Computed values

## IrCoGe4 in P4/mmm
HSE results
computed band gap: 0.00 eV

## B2AsN in P-4m2, +0.5% biaxial strain in the (001) plane
rev-vdW-DF2 results
energy relative to the unstrained cell: 0.676 meV/atom
mean in-plane stress, positive in tension: 2.146 GPa

## La₂NiZn in Amm2, at 4.5 GPa
HSE results
lowest optical phonon at the zone centre (negative if imaginary): 53.38 cm⁻¹

## Ta3Ir in Pm-3n, on the lattice of Mo3Ir
WC results
density of states within about 0.2 eV of the Fermi level: 0.465 states/eV per atom

## In₃GaP₂Sb₂ in Pmm2
r²SCAN results
lowest optical phonon at the zone centre (negative if imaginary): 36.03 cm⁻¹

## PdInSn in P4₂/mmc
optB86b-vdW results
energy of formation: -0.41 eV per atom

## PbO (lead(II) oxide) in Pnma, -1% biaxial strain in the (100) plane
rVV10 results
remark: without LO-TO splitting
top optical phonon: 470 cm⁻¹

## GaS in Fmm2
HSE06+D3 results
density: 3.818 g/cm³
mean distance to the nearest neighbour: 2.326 Å
lattice constant a: 3.587 Å
lattice constant b: 15.95 Å
lattice constant c: 6.191 Å
mean distance from the Ga site to its first shell of neighbours: 2.326 Å
experiment: GaS (hexagonal, P63/mmc): density = 3.75 g/cm³